| Formula | Space group | System | Functional | Remark | Result |
|---|---|---|---|---|---|
| metathesis reaction Nb(CH$_{3}$)$_{3}$Cl$_{2}$ + Si$_{2}$H$_{6}$ → NbH(CH$_{3}$)$_{3}$Cl + SiH$_{3}$SiH$_{2}$Cl in the gas phase | - | - | transition-state theory with Eckart tunneling on r²SCAN-D4//ωB97X-D3(BJ) | not checked against measurements | log10 of the rate constant in cm³ molecule⁻¹ s⁻¹ (100 °C, high-pressure limit) -28.7; log10 of the rate constant in cm³ molecule⁻¹ s⁻¹ (200 °C, high-pressure limit) -25.7; log10 of the rate constant in cm³ molecule⁻¹ s⁻¹ (300 °C, high-pressure limit) -23.7; log10 of the rate constant in cm³ molecule⁻¹ s⁻¹ (400 °C, high-pressure limit) -22.2 |
| initially bare Si0.5Ge0.5(100), with buckled dimers (p(2×2)), after adsorbing 13.1 Br per nm² | - | A = 1.23 nm² per surface cell | HSE06//r²SCAN+rVV10 | a rebuilt layer, which a real surface needn't reach; one random arrangement of the alloy; r2SCAN+rVV10 missed its lab check on level shifts | highest occupied level of the slab's upper half (relative to vacuum) -6.25 eV; lowest unoccupied level of the slab's upper half (relative to vacuum) -4.50 eV |
| amorphous SiO$_{2}$ surface bearing 4.1 OH groups per nm² | - | (1,3-cyclohexadiene)(p-cymene)ruthenium adsorbed on a full inhibitor layer of bis(dimethylamino)dimethylsilane (bound by SiMe2(NMe2)2 + H* → SiC4H12N* + C2H7N; 2.1 per nm²), slab cell with a surface area of 1.45 nm² | transition-state theory on HSE06-D3(BJ)//r²SCAN+rVV10 | not checked against measurements; one patch of a glass that a learned potential made; the slab has a lower form; with estimated vibrations | Arrhenius activation energy of molecular desorption (250 °C) 0.74 eV; log10 of the rate constant of molecular desorption in s⁻¹ (150 °C) 10.1; log10 of the rate constant of molecular desorption in s⁻¹ (250 °C) 11.8; log10 of the rate constant of molecular desorption in s⁻¹ (350 °C) 12.9 |
| a 4-atom Cu cluster on 4H-SiC(0001), with one H on each top Si atom | - | lowest heaped or upright form | r²SCAN+rVV10 | the heaped form may be barely stable, or a saddle | shortest Cu-Cu distance within the cluster 2.26 Å; shortest distance to a surface H atom 1.57 Å; net Bader charge on the cluster 0.05 e; net Hirshfeld spin moment on the cluster 0.0 μB; adhesion energy against the free cluster frozen in this shape (positive if bound) 1.40 eV |
| gas-phase reaction Mo(NH$_{2}$)⁺ → Mo + NH$_{2}$⁺ | - | - | ωB97M-V//ωB97X-D3(BJ) | not checked against measurements | dissociation energy at 0 K 7.12 eV |
| tetragonal pentatungsten trisilicide (W$_{5}$Si$_{3}$) | I4/mcm | (001) single crystal, in-plane transport perpendicular to [100], fully diffuse surface scattering (p = 0) | r²SCAN + a Boltzmann size-effect model | not checked against measurements; its bulk resistivity comes from a calculation that missed its lab check | thin-film resistivity at 295 K (5 nm thick) 55.7 μΩ cm; thin-film resistivity at 295 K (10 nm thick) 50.1 μΩ cm; thin-film resistivity at 295 K (20 nm thick) 47.4 μΩ cm |
| ceria (CeO$_{2}$) | Fm-3m | point defect $\mathrm{Zn_{Ce}}$ | DFT-r2SCAN | - | Bader charge of the Zn atom (defect charge +4) 1.40 e; Bader charge of the Zn atom (defect charge +3) 1.40 e; Bader charge of the Zn atom (defect charge +2) 1.41 e; Bader charge of the Zn atom (defect charge +1) 1.39 e; Bader charge of the Zn atom (defect charge 0) 1.39 e; Bader charge of the Zn atom (defect charge -2) 1.38 e |
| SiCl$_{4}$ on InP(100)(2×2) terminated by P dimers carrying one H per dimer | - | associative (non-dissociative) adsorption at 0.72 nm⁻² | RPBE-D3//r²SCAN+rVV10 | not checked against measurements; at best metastable, as a reacted form is lower in r2SCAN+rVV10 | adsorption energy (negative if bound) -0.47 eV |
| oxygen vacancy in amorphous indium–gallium oxide (In:Ga atomic ratio 1:2) | - | number of atoms: 180, sample index: 2, Fermi level: CBM, reference: ½O$_{2}$ | HSE06 (relaxed in HSE06) | a learned potential made the glass; not checked against measurements; corrected for the glass's own relaxation | lowest formation energy plus long-range migration barrier (charge +2) 4.15 eV |
| amorphous Si3N4 with 4.3 NH2 and 4.3 NH per nm² | - | reaction NH2* + phenol → OPh* + NH3, 1.16 nm² cell | optB88-vdW//r²SCAN+rVV10 | not checked against measurements; its edge-sharing tetrahedra may be unusually reactive; one patch of a glass that a learned potential made; the slab has a lower form | reaction energy (from the separated reactants to the adsorbed products) -1.33 eV; reaction energy (from the separated reactants to the separated products) -0.79 eV; desorption energy of the gaseous product 0.54 eV |
| Mn on the Cu sublattice at the metastable structure of the Σ5 (310)[001] symmetric tilt boundary in θ-CuAl$_{2}$ | - | one impurity atom per 0.91 nm² | RPBE | not checked against measurements | Rice-Wang change in the work of separation per solute atom (negative if embrittling) (solute at its most stable site on either fracture surface) 0.44 eV |
| CHCHC* fragmentation step giving CHC* + CH* on an Ni(111) slab | - | - | harmonic transition-state theory on RPBE//rev-vdW-DF2 | - | log10 of the forward rate constant in s⁻¹ (200 °C) 3.3; log10 of the forward rate constant in s⁻¹ (300 °C) 5.1; log10 of the forward rate constant in s⁻¹ (400 °C) 6.3; log10 of the backward rate constant in s⁻¹ (300 °C, per site at unit coverages) 4.1 |
| non-crystalline Ga-Zn oxide of metal composition Ga:Zn = 2:1 | - | O vacancy (charge +1; the missing O was bonded to 2 Ga and 1 Zn; nearest metals Ga at 1.5 Å, Zn at 2.3 Å, Ga at 2.4 Å, Ga at 3.0 Å and Ga at 3.1 Å) | DFT-HSE06 | not checked against measurements; a learned potential made the glass | energy relative to the mean of the two neighbouring charge states (positive if this form is never stable) 0.98 eV |
| low-density amorphous InGaZnO$_{4}$ (5.53 g/cm³) | - | O atom (neighbours Ga at 1.82 Å (which has 5 O), Ga at 1.88 Å (5 O), Zn at 1.92 Å (4 O); 3.46 Å from the defect) at interstitial H (charge -1; as H on metal; nearest metals In at 1.9 Å, In at 2.3 Å, Ga at 3.2 Å, In at 3.2 Å and In at 3.3 Å) | DFT-r2SCAN | such values missed their lab check; a learned potential made the glass; usually not the lowest form at this charge | quadrupole coupling C_Q of ¹⁷O 5.03 MHz; field-gradient asymmetry η 0.35 |
| bare Ru(0001) | - | reaction PhPO3H2 → C6H6O3P* + H* (by O-H scission; PhPO3H2 = phenylphosphonic acid), 1.01 nm² cell | r²SCAN+rVV10 | not checked against measurements | reaction energy (from the separated reactants to the adsorbed products) -5.06 eV |
| wurtzite GaN with La on 33.3% of the cation sites | - | (0001) film at -3% biaxial strain, one quasi-random Ga32La16N48 cell, single domain | DFT-r2SCAN | not checked against measurements | elastic constant C11 196 GPa; elastic constant C12 112 GPa; elastic constant C13 94 GPa; elastic constant C33 201 GPa; elastic constant C44 29 GPa |
| the reaction SiBrI* → SiBr* + I* on Si-terminated TiSi(210) (axes b < c < a) | - | - | rev-vdW-DF2 | not checked against measurements | reaction energy (each species adsorbed separately) 0.11 eV |
| cubic rhodium (Rh) | Fm-3m | Hf diffusing by the vacancy mechanism, on the Rh sublattice, in a pair with one Rh vacancy | DFT-r2SCAN | - | Bader charge of Hf (at the transition state) 1.78 e; magnetic moment of Hf (at the transition state) 0.0 μB; relaxation volume (at the transition state) 3.5 Å³; shortest Hf-Rh distance (at the transition state) 2.64 Å |
| non-crystalline In-Zn oxide of metal composition In:Zn = 2:1 | - | In atom (bonded to 6 O; 3.94 Å from the defect) at interstitial H (charge +1; as a hydroxyl; nearest metals In at 2.6 Å, Zn at 2.6 Å, In at 2.7 Å, In at 3.1 Å and In at 3.2 Å) | LAK on r²SCAN geometries | such values missed their lab check, which had only other elements; a learned potential made the glass; includes a lasting rearrangement of the glass; the sign means little, as η is near 1 | quadrupole coupling C_Q of ¹¹⁵In -179 MHz |
| SiO$_{2}$/Si(001) stack (structure 3) | - | Si atom (bonded to 3 Si at 2.31 to 2.34 Å; 0.0 Å from the defect's centre; 1.1 Å into the Si from the interface) at a Si dangling bond (backed by three Si, a model of the Pb1 centre) (charge 0; spin moment 1 μB; 1.1 Å into the Si from the interface) in a stack | DFT-HSE06 | one small model of the interface | intrinsic-atomic-orbital (IAO) charge of Si (ground state) -0.11 e |
| zinc blende Al0.75Sc0.25N with Hf on 6.25% of the cation sites and compensating vacancies on 2.08% of the cation sites | - | stress-free, one quasi-random Al32Sc12Hf3N48 cell | DFT-PBEsol | not checked against measurements | energy relative to the wurtzite phase 128.1 meV per formula unit |
| an isolated pair of neutral Mn and I atoms | - | lowest electronic state found, the interaction energy over the bare nuclei's repulsion | scalar-relativistic r²SCAN | not checked against measurements | screening function (0.7 Å apart) 0.0238; screening function (0.8 Å apart) 0.0169; screening function (0.9 Å apart) 0.0123; screening function (1 Å apart) 0.00887; screening function (1.1 Å apart) 0.00628; screening function (1.2 Å apart) 0.00451 |
| a-InGaZnO (In:Ga:Zn = 4:2:3) | - | O atom (bonded to 2 Ga and 1 Zn; 2.55 Å from the defect) at interstitial H (charge +1; as a hydroxyl; nearest metals In at 2.7 Å, Ga at 2.7 Å, In at 2.8 Å, In at 2.8 Å and Ga at 3.2 Å) | LAK on r²SCAN geometries | such values missed their lab check; a learned potential made the glass | quadrupole coupling C_Q of ¹⁷O 3.33 MHz |
| gas-phase reaction SiH2(NEt2)2 → SiH3(NEt2) + EtN=CHMe | - | - | transition-state theory on CCSD(T)//PBE0-D3(BJ) | not checked against measurements | log10 of the high-pressure rate constant in s⁻¹ (200 °C) -20.5; log10 of the high-pressure rate constant in s⁻¹ (300 °C) -14.6; log10 of the high-pressure rate constant in s⁻¹ (400 °C) -10.4 |